Simulation summary

Formula  Space group  System  Functional  Result
Cu  Fm-3m  ordered alloy with Hf on 1 of 16 Cu sites, neutral Cu15Hf cell of symmetry Im-3m, in tension along [110], other stresses relaxed  r²SCAN  lateral strain ε_lat normal to the plane containing the load axis and [001] at 6% longitudinal tensile strain 1.7 %; lateral strain ε_lat normal to the plane containing the load axis and [001] at 6.8% longitudinal tensile strain 2.0 %; lateral strain ε_lat normal to the plane containing the load axis and [001] at 7.5% longitudinal tensile strain 2.5 %
tetragonal NbAl3  I4/mmm  D022 structure, in tension along [101], other stresses relaxed  r²SCAN  lateral strain ε_lat normal to the plane containing the load axis and [010] at 15% longitudinal tensile strain -1.0 %; lateral strain ε_lat normal to the plane containing the load axis and [010] at 17.5% longitudinal tensile strain -0.6 %; lateral strain ε_lat normal to the plane containing the load axis and [010] at 20% longitudinal tensile strain 0.0 %